First-principles data

We ran DFT-HSE06 on the Al-vacancy pair (Al_Ge–V_O) in rutile GeO2 (charge 0, spin 1/2, about C2v symmetry, nucleus: Ge with 6 O at 1.87 to 1.91 Å, 3.42 Å from the atom with the most spin, mean of 4 alike) (remark: this charge is never the stable one; the isotropic part lacks core polarization) and found that its isotropic ⁷³Ge hyperfine coupling a is -12.3 MHz and its axial ⁷³Ge hyperfine coupling b (A∥ = a + 2b) is -0.30 MHz.
We ran DFT-HSE06 on Ge on Al's site next to interstitial N in wurtzite AlN (P63mc) (charge +1, spin 1/2, about Cs symmetry, nucleus: Ge with 4 N at 1.83 to 1.86 Å, part of the defect, 1.83 Å from the atom with the most spin) (remark: the isotropic part lacks core polarization) and found that its isotropic ⁷³Ge hyperfine coupling a is 13.0 MHz and its axial ⁷³Ge hyperfine coupling b (A∥ = a + 2b) is 0.49 MHz.
We ran DD-PBE0 on HSE06 geometries on substitutional Mn (Mn_Ge) in diamond-cubic Ge (Fd-3m) (at the measured lattice, charge -2, spin 5/2, about Td symmetry, nucleus: Ge with 4 Ge at 2.43 to 2.46 Å, 3.99 Å from the atom with the most spin, mean of 12 alike) (remark: the isotropic part lacks core polarization) and found that its isotropic ⁷³Ge hyperfine coupling a is -3.56 MHz and its axial ⁷³Ge hyperfine coupling b (A∥ = a + 2b) is -0.14 MHz.
When the Sn-vacancy pair (Sn_Ge–V_Si) in zinc-blende SiGe (F-43m) (an ordered alloy, charge 0, spin 1, about C3v symmetry, nucleus: Ge with 4 Si at 2.40 to 2.44 Å, 4.04 Å from the atom with the most spin, mean of 3 alike) is calculated with DD-PBE0 on HSE06 geometries (remark: the ground state is unsure; probably depends on the cell's size; the isotropic part lacks core polarization), the isotropic ⁷³Ge hyperfine coupling a is -2.16 MHz and the axial ⁷³Ge hyperfine coupling b (A∥ = a + 2b) is -0.61 MHz.
We ran r²SCAN on HSE06 geometries on Ge on Al's site next to N on O's site in α-Al2O3 (R-3c) (charge -1, spin 1/2, about C1 symmetry, nucleus: Ge with 1 N at 1.79 Å and 4 O at 1.98 to 2.21 Å, part of the defect and with the most spin) (remark: this charge is never the stable one; the isotropic part lacks core polarization) and found that its isotropic ⁷³Ge hyperfine coupling a is -1268 MHz and its axial ⁷³Ge hyperfine coupling b (A∥ = a + 2b) is -11.9 MHz.